First-principles data

compound  space group  case  method  remark  result  experiment
Ni3CuTi12  I4/mmm  -  HSE  -  theoretical E_g 0.00 eV  -
VAlO3  C2/m  -  GGA-PBEsol  -  ΔH_f -2.65 eV atom⁻¹  -
AlLa2Mg  P4/mmm  point defect Si_Al, 1 in every 8 substituted  AM05  doubtful: it includes the strain energy of another functional's geometry  substitution energy E_sub -0.43 eV  -
tritin tetroxide  Pbam  point defect V_Sn⁰ (6-fold site), Sn-rich limit, 42-atom supercell  PET-OMAD-S (machine-learned potential)  doubtful: it relaxed to a cell whose proportions differ from the given one's by over 8%  defect formation enthalpy ΔH_f 4.49 eV  -
SnGaPtBaGe  Aem2  -  PET-OMAD-S (machine-learned potential)  -  volume per atom 22.9 Å^3/atom  -
MgAg3Ga3  R-3m  (10-11) surface, 12.6 Å film  HSE  doubtful: it includes the strain energy of another functional's geometry  specific surface energy 0.53 J/m2  -
L12 AuCu3  Pm-3m  Lu substituting for Au, 1 in 8  r2SCAN+SOC  -  average DOS within approximately ±0.4 eV of the Fermi level 0.297 states/eV per atom  -
In2Zn2YLa  P-3m1  -  GGA-PBEsol  -  bulk modulus 67 GPa  -
La2Pd4CuGa3  P-4m2  -  r²SCAN  -  unit-cell edge length a 4.350 Å; lattice constant c 10.20 Å  -
ZnAg2SiO4  Pc  point defect Re_Zn, 1 in every 4 substituted  HSE  -  unit-cell edge length a 5.379 Å; unit-cell parameter b 5.493 Å; lattice constant c 8.798 Å; mean dopant-site bond length (CN = 4) 1.991 Å; atomic volume change ΔΩ/Ω_0 0.395 %  -
Pd3Ti3SiGe2  P-62m  -  PET-MAD-S 1.6 (machine-learned potential)  -  second-order elastic constant C44 88.15 GPa; frequency of the highest optical mode at Γ in the computed cell 365.3 cm-1; alloy formation enthalpy from the P-62m parent compounds TiPdGe and TiPdSi -7.859 meV/atom; Hill-averaged Poisson ratio 0.297; polycrystalline longitudinal sound velocity 5.790 km/s; aggregate shear-wave velocity V_S 3.113 km/s  -
B1 zinc oxide  -  -  r2SCAN+SOC  -  theoretical maximum bandgap in the neighbourhood of the Fermi energy 1.534 eV; theoretical HOMO-LUMO gap 1.534 eV  ZnO (P63mc): band gap 3.37 eV (300 K)